Calculated properties

compound, space group, case, theory, calculated width of the largest electronic gap close to E_F [eV], calculated E_gap (HOMO-LUMO) [eV]
SnBiSbTe4, R3m, "neutral Te vacancy (next to 3 Bi), 28-atom cell", DFT (LDA), 0.318, 0.318